Si₃N₄/Al₀.₂₅Ga₀.₇₅N (polar faces), N dangling bond (backed by two Si and one Ga) (charge -1; 1.3 Å into the amorphous Si3N4 from the interface at the metal face (0001) of Al0.25Ga0.75N; nearest its centre are N at 0.0 Å, Si at 1.7 Å and Si at 1.8 Å) in a stack by PBEsol on HSE06 geometries (remark: atoms' shifts narrowly missed their lab check; one small model of the interface) => initial-state N 1s XPS shift produced by the defect at a single atomic site 0.0 Å from its center -1.72 eV, initial-state Si 2p XPS shift produced by the defect at a single atomic site 1.7 Å from its center -0.73 eV, initial-state Si 2p XPS shift produced by the defect at a single atomic site 1.8 Å from its center -0.86 eV, initial-state Ga 2p XPS shift produced by the defect at a single atomic site 2.0 Å from its center -0.74 eV, initial-state N 1s XPS shift produced by the defect at a single atomic site 2.6 Å from its center -0.60 eV, defect-induced ΔE_B(N 1s) (initial state, averaged over 2 atoms 2.9 Å from the defect center, lower of 2 distinct values there) -0.54 eV